Computed values

unsupported (011) nanosheet comprising 8 cationic layers of orthorhombic Pca21-ZrO2, 1×2 slab, polar c axis, 3 added F⁻ at the positive face and as many F on O sites at the negative face per 76 Å² cell; one-shot HSE06 on r2SCAN+rVV10 orbitals and geometries (remark: this method missed its lab check; it may have no barrier to the lower form; only metastable; the k-mesh can miss a band edge); ionization energy from the bulk VBM at the positive polar surface 8.21 eV; ionization energy from the bulk VBM at the negative polar surface 7.78 eV
a free-standing (100) film of 7 cation layers cut from tetragonal (P42/nmc) Hf0.5Zr0.5O2, indexed on a 3.6 × 3.6 × 5.2 Å cell, Hf and Zr in alternate planes, bare; HSE06 on r2SCAN+rVV10 geometries (remark: not checked against measurements; the film left that phase as it relaxed, and what it became depends on the search; the k-mesh can miss a band edge); energy from the valence band maximum to the vacuum level (average of both surfaces) 6.35 eV; electron affinity averaged over both surfaces 1.45 eV; calculated energy gap (counting any surface states) 4.90 eV
free-standing β-Ga2O3 (-201) slab (C2/m phase) with 6 cation layers, clean slab, indexed to a 12.2 × 3.0 × 5.8 Å bulk cell; r2SCAN+rVV10 (remark: the same calculation in HSE06 missed its lab check; the k-mesh can miss a band edge); ionization energy from the bulk VBM averaged over both surfaces 8.32 eV
unsupported 8-cation-layer slab model of the (100) surface of cubic fluorite CeO2 (Fm-3m), pristine surface; HSE06 on r2SCAN+rVV10 geometries (remark: not checked against measurements; the k-mesh can miss a band edge); energy from the valence band maximum to the vacuum level (average of both surfaces) 7.88 eV; electron affinity averaged over both surfaces 4.76 eV; calculated energy gap (counting any surface states) 3.12 eV
a free-standing (110) film of 8 cation layers cut from monoclinic (P21/c) HfO2, bare; one-shot HSE06 on r2SCAN+rVV10 orbitals and geometries (remark: this method missed its lab check; the k-mesh can miss a band edge); ionization energy from the bulk VBM averaged over both surfaces 6.92 eV
free-standing (0001) film of 5 cation layers cut from layered hexagonal (P63/mmc) ZnO, clean slab, indexed to a 3.4 × 3.4 × 4.4 Å bulk cell; r2SCAN+rVV10 (remark: not checked against measurements; the k-mesh can miss a band edge); energy from the valence band maximum to the vacuum level (average of both surfaces) 5.78 eV; electron affinity averaged over both surfaces 4.12 eV; calculated energy gap (counting any surface states) 1.66 eV
free-standing (001)-cut slab of Pbca TiO2 (brookite) containing 3 layers of metal atoms, clean slab, indexed to a 9.2 × 5.4 × 5.1 Å bulk cell; HSE06 on r2SCAN+rVV10 geometries (remark: not checked against measurements; it may have no barrier to the lower form; only metastable; the k-mesh can miss a band edge); energy from the valence band maximum to the vacuum level (average of both surfaces) 7.61 eV; electron affinity averaged over both surfaces 4.16 eV; calculated energy gap (counting any surface states) 3.45 eV
a free-standing (001) film of 6 cation layers cut from polar orthorhombic (Pca21) ZrO2, polar axis c, 1×2 cell, with 2 × (OH⁻ added on the positive face and H⁺ added on the negative face), doped with 1 Ti for Zr per 53 Å² cell, dopants in the middle layers; r2SCAN+rVV10 (remark: not checked against measurements; sensitive to the arrangement of H; the k-mesh can miss a band edge); ionization potential (IP) on the positive-polarization side 6.78 eV; IE of the P⁻ face 5.82 eV; electron affinity (EA) on the face with positive polarisation charge 3.24 eV; electron affinity of the negative polar surface 2.29 eV; calculated energy gap (counting any surface states) 3.54 eV
16-cation-layer free-standing (11-20) slab of hexagonal wurtzite GaN (P63mc), pristine surface; one-shot HSE06 on r2SCAN+rVV10 orbitals and geometries (remark: this method missed its lab check; the k-mesh can miss a band edge); ionization energy from the bulk VBM averaged over both surfaces 6.64 eV
free-standing α-Al2O3 in the corundum structure (R-3c, (0001) slab, thickness = 8 cation layers), indexing cell 4.8 Å × 4.8 Å × 13.0 Å, HF uptake of 2 per 20 Å² per side; r2SCAN+rVV10 (remark: the same calculation in HSE06 missed its lab check; sensitive to the arrangement of H; the k-mesh can miss a band edge); bulk-referenced IP of the surface with the higher vacuum energy 7.35 eV; E_vac − E_VBM(bulk) on the side with the lower vacuum level 5.86 eV
freestanding (101)-oriented tetragonal HfO2 (P42/nmc) thin film with a thickness of 6 cation layers, hkl for a 3.6 × 3.6 × 5.2 Å cell, bare, 1 × (Hf → Be) and 1 V_O per 45 Å² cell, dopants mid-slab; r2SCAN+rVV10 (remark: not checked against measurements; the doped film is only metastable; the k-mesh can miss a band edge); ionization energy of the surface with the higher vacuum level 7.16 eV; IE (lower-E_vac face) 6.77 eV; higher-vacuum-level-side electron affinity 2.86 eV; EEA on the low-vacuum-level side of the slab 2.48 eV; calculated energy gap (counting any surface states) 4.29 eV
unsupported (-111) nanosheet comprising 6 cationic layers of m-HfO2 (P21/c), bare, doped with 1 Si for Hf per 44 Å² cell, dopants in the outermost cation layer; one-shot HSE06 on r2SCAN+rVV10 orbitals and geometries (remark: not checked against measurements; the k-mesh can miss a band edge); dopant-side surface ionization potential 8.36 eV; ionization potential on the side away from the dopants 7.60 eV; electron affinity (E_vac − EC), near-dopant face 2.93 eV; electron affinity (E_vac − EC), far face 2.17 eV; calculated energy gap (counting any surface states) 5.43 eV